Compound; Symmetry; Case; Method; Remark; Result
α-quartz SiO2; P3221; Hf on Si's site next to interstitial H, net spin 0 μB at charge +1 and 1 μB at charge 0; DD-r2SCAN; "one charge is never the lowest (negative U); such values missed their lab check"; "Franck–Condon shift d_FC in charge state +1, from the geometry of charge state 0 1.89 eV; Huang–Rhys factor for lattice relaxation after the charge-state change 0 → +1, evaluated in charge state +1 67; ħΩ (charge +1, +1/0 configuration coordinate) 24 meV; Franck–Condon shift d_FC in charge state 0, from the geometry of charge state +1 1.69 eV; Huang–Rhys factor for lattice relaxation after the charge-state change +1 → 0, evaluated in charge state 0 56; ħΩ (charge 0, +1/0 configuration coordinate) 25 meV"
indium gallium zinc oxide (InGaZnO4); P2/m; cobalt dopant on a gallium site (Co_Ga), Ga and Zn ordered in rows, charge 0, spin 2, about Cs symmetry, nucleus: Zn with 4 O at 1.98 to 2.01 Å, 3.34 Å from the atom with the most spin, mean of 2 alike; HSE06 hybrid DFT; -; "⁶⁷Zn electric quadrupole coupling e²qQ/h -5.66 MHz; electric field gradient asymmetry parameter 0.44; spin-up minus spin-down electron count in the atom's Voronoi cell 0.006 electrons; site-projected net spin of s character (PAW sphere) 0.001 electrons; site-projected net spin of p character (PAW sphere) 0.002 electrons; N_d↑ − N_d↓ in the atom's PAW sphere 0.004 electrons"